Compound & Theory & Remark & z(Zn) − z(outer atomic plane), charge state q = 0 [angstrom] & Bader partial charge on the Zn atom, cell charge 0 [e] \\
\hline
an adatom of Zn on free-standing monolayer 2H-MoS2 & HSE06 & such sites, shapes and spins missed their lab check & 3.46 & 0.04 \\